monoclinic C5H3CuN5O2 (No. 15) by r2SCAN+rVV10 → copper 3d occupation number per atom 9.3, centroid of the occupied Cu 3d PDOS (E_VBM = 0) -2.53 eV, carbon 2p occupation number per atom 2.2, centroid of the occupied C 2p PDOS (E_VBM = 0) -6.46 eV, oxygen 2p occupation number per atom 4.7, centroid of the occupied O 2p PDOS (E_VBM = 0) -4.13 eV
rhombohedral SrCuAu4Zn2 (No. 166) by r²SCAN → R at λ = 450 nm 67 %, R at λ = 550 nm 75 %, R at λ = 633 nm 77 %, R at λ = 650 nm 77 %